Calculated properties

r²SCAN+rVV10 predicts that Pm-3m HfRu(111) on R-3m CdCl2(0001) has a smallest cross-interface atomic separation of 2.48 Å and an interface dipole (ID) of -0.250 eV.
r²SCAN+rVV10 predicts that a cubic Sc2O3(100)/cubic SiC2N4(100) stack has a smallest cross-interface atomic separation of 1.59 Å.
r²SCAN+rVV10 gives a rhombohedral YI3(0001)/cubic Si(111) stack a smallest cross-interface atomic separation of 2.72 Å.
r²SCAN+rVV10 gives a tetragonal CoPt(100)/monoclinic Ga2Se3(010) stack a smallest cross-interface atomic separation of 2.41 Å and an interface dipole (ID) of -0.193 eV.
r²SCAN+rVV10 gives a cubic Nb3Pt(110)/t-HfO2(100) stack, lattice match 3 a smallest cross-interface atomic separation of 2.19 Å and an interface dipole (ID) of 1.69 eV.
r²SCAN+rVV10 gives Pm-3m SrTl(110) on P-4m2 InGaP2(112) [zincblende (110)], fit 2 a smallest cross-interface atomic separation of 3.00 Å and an interface dipole (ID) of -1.47 eV.
r²SCAN+rVV10 gives a fcc Cu(111)/rhombohedral RbLaO2(0001) stack a smallest cross-interface atomic separation of 3.30 Å and an interface dipole (ID) of 3.22 eV.
r²SCAN+rVV10 predicts that Fm-3m TaN(100) on I-42d AgInTe2(110), fit 2 has a smallest cross-interface atomic separation of 2.85 Å and an interface dipole (ID) of -1.60 eV.
r²SCAN+rVV10 gives a face-centered cubic Al(110)/orthorhombic Sr3Sn2O7(100) stack, lattice match 2 a smallest cross-interface atomic separation of 1.77 Å and an interface dipole (ID) of 3.14 eV.
r²SCAN+rVV10 predicts that a hexagonal Ru2B3(10-10)/tetragonal InGaSb2(100) [zincblende (110)] stack has a smallest cross-interface atomic separation of 2.17 Å and an interface dipole (ID) of 0.859 eV.
r²SCAN+rVV10 gives a tetragonal TaO2(100)/cubic SrCl2(111) stack a smallest cross-interface atomic separation of 2.42 Å and an interface dipole (ID) of 0.913 eV.
r²SCAN+rVV10 predicts that Pm-3m MgPd(111) on P-31m InSiTe3(0001) has a smallest cross-interface atomic separation of 2.39 Å and an interface dipole (ID) of -0.302 eV.
r²SCAN+rVV10 gives a cubic Ti2C(111)/InSe(0001) [P-6m2] stack a smallest cross-interface atomic separation of 2.46 Å and an interface dipole (ID) of -0.509 eV.
r²SCAN+rVV10 predicts that P-6m2 NbN(10-10) on I4/mmm Ba3In2O6(001) has a smallest cross-interface atomic separation of 2.03 Å and an interface dipole (ID) of 2.87 eV.
r²SCAN+rVV10 predicts that a rock-salt NbN(100)/cubic SrTiO3(100) stack has a smallest cross-interface atomic separation of 2.08 Å and an interface dipole (ID) of -0.629 eV.
r²SCAN+rVV10 predicts that P63/mmc Re(10-10) on R-3c NdAlO3(10-11) has a smallest cross-interface atomic separation of 2.01 Å and an interface dipole (ID) of 1.44 eV.
r²SCAN+rVV10 gives a monoclinic MoTe2(001)/tetragonal AlGaAs2(100) [zincblende (110)] stack a smallest cross-interface atomic separation of 3.39 Å and an interface dipole (ID) of -0.0524 eV.
r²SCAN+rVV10 predicts that a cubic ScPt(110)/pyroxene-type BiGaO3(001) stack has a smallest cross-interface atomic separation of 1.99 Å and an interface dipole (ID) of -0.853 eV.
r²SCAN+rVV10 gives Fm-3m Pd(100) on Pnma SrSnO3(010) a smallest cross-interface atomic separation of 2.11 Å and an interface dipole (ID) of 0.171 eV.
r²SCAN+rVV10 predicts that Fm-3m Ag(111) on Fd-3m Mg2GeO4(111) has a smallest cross-interface atomic separation of 2.12 Å and an interface dipole (ID) of -0.774 eV.
r²SCAN+rVV10 gives a cubic CoSi2(110)/cubic CsF(110) stack a smallest cross-interface atomic separation of 1.89 Å and an interface dipole (ID) of 1.92 eV.
r²SCAN+rVV10 gives an orthorhombic CrB(111)/α-CaF2(110) stack a smallest cross-interface atomic separation of 2.16 Å and an interface dipole (ID) of 1.68 eV.
r²SCAN+rVV10 gives a hexagonal NbB2(10-11)/bixbyite Lu2O3(110) stack a smallest cross-interface atomic separation of 1.47 Å and an interface dipole (ID) of 1.88 eV.
r²SCAN+rVV10 gives a 3C-Ag(110)/trigonal Ge2As2Te5(0001) stack a smallest cross-interface atomic separation of 2.74 Å and an interface dipole (ID) of -0.00293 eV.
r²SCAN+rVV10 predicts that a hexagonal Ti2AlC(0001)/orthorhombic LiC(101) stack, lattice match 2 has a smallest cross-interface atomic separation of 2.05 Å and an interface dipole (ID) of 2.83 eV.
r²SCAN+rVV10 gives I4/mmm In(110) on Fm-3m CaTe(100) a smallest cross-interface atomic separation of 3.09 Å and an interface dipole (ID) of 0.468 eV.
r²SCAN+rVV10 predicts that a trigonal SiO2(10-10)/rhombohedral MgPdF6(01-12) stack has a smallest cross-interface atomic separation of 1.67 Å.
r²SCAN+rVV10 gives Pm-3m SmRh(110) on Fdd2 Ba3P4(010) a smallest cross-interface atomic separation of 2.34 Å and an interface dipole (ID) of 1.01 eV.
r²SCAN+rVV10 gives Pnma PdSi(101) on R-3m KErS2(0001) a smallest cross-interface atomic separation of 3.47 Å and an interface dipole (ID) of 2.82 eV.
r²SCAN+rVV10 predicts that a tetragonal CoGa3(100)/cubic CdSe(110) stack, lattice match 2 has a smallest cross-interface atomic separation of 2.34 Å and an interface dipole (ID) of -0.648 eV.
r²SCAN+rVV10 predicts that an orthorhombic TiGe2(111)/M-GdNbO4(110) stack, lattice match 2 has a smallest cross-interface atomic separation of 1.92 Å and an interface dipole (ID) of 1.44 eV.
r²SCAN+rVV10 predicts that a cubic AcH2(111)/monoclinic Ba2Bi2O5(10-1) stack has a smallest cross-interface atomic separation of 2.38 Å and an interface dipole (ID) of 0.604 eV.